Ga2Pd2Ce [No. 129] by r²SCAN => net magnetization 0.2 μ_B/atom
SnMnS3 [No. 160] by LDA => net magnetization 0.5 μ_B/atom
La2Mn2N3Cl3 [P-6m2] by PBE => net magnetization 0.7 μ_B/atom
nickel gallium sulfide [No. 12], +1% uniaxial strain along [010] by TPSS => net magnetization 0.0 μ_B/atom
FeMgO2 [No. 12] by r²SCAN (remark: not the ground state) => net magnetization 0.0 μ_B/atom
NbV2TiO8 [No. 47], +0.8% uniaxial strain along [100] by PBE => net magnetization 0.2 μ_B/atom
Pt2FeMn [No. 119] by r²SCAN+rVV10 => net magnetization 0.1 μ_B/atom
Cu2NiCo [No. 25], +1.5% uniaxial strain along [001] by PBEsol => net magnetization 0.5 μ_B/atom
VScSe2Te2 [No. 187], +2% biaxial strain in the (0001) plane, other dimensions held by LDA => net magnetization 0.1 μ_B/atom
CrN [I4/mmm], +1% biaxial strain in the (001) plane by SCAN => net magnetization 0.0 μ_B/atom
Fe2O3 [R-3c] by WC => net magnetization 0.4 μ_B/atom [lab value: Fe2O3 (γ, spinel with vacant octahedral sites, Fd-3m): saturation moment per atom = 0.495 μB (per Fe8/3O4 formula unit)]
PtVS4 [No. 10] by LDA (VWN) => net magnetization 0.2 μ_B/atom
MnCrO4 [No. 65], -2.25% uniaxial strain along [100] by PBE => net magnetization 0.2 μ_B/atom [lab value: unstrained Mn0.5Cr0.5O2 (alloy, orthorhombically distorted rutile, CaCl2 type, Pnnm): saturation moment per atom = 0.107 μB]
SrCaRu2O6 [P4/mmm], at 8 GPa by r²SCAN (remark: doubtful) => net magnetization 0.4 μ_B/atom
SnReSe4 [P3m1], at 1 GPa by rev-vdW-DF2 => net magnetization 0.1 μ_B/atom
CoBiO2S [No. 25] by PBEsol (remark: not the ground state) => net magnetization 0.5 μ_B/atom